At the PBEsol level, the band of the Si-O stretch of OH bonded to Si (mixed with the bend of OH bonded to Si; the lower in wavenumber of 2 such; one mode per cell) at the reacting site after the step O-HfCl2(OH)* + H2O → O-HfCl(OH)2* + HCl (earlier: HfCl4 binds at O-H and loses Cl as HCl, then H2O replaces the grafted group's Cl with OH, releasing HCl) on α-cristobalite SiO2(101) with 4.9 single silanols per nm² (1.6 nm² cell) (remark: the product may have lower forms) shows a mean bond length ⟨r⟩ of the stretching bonds of 1.620 angstrom.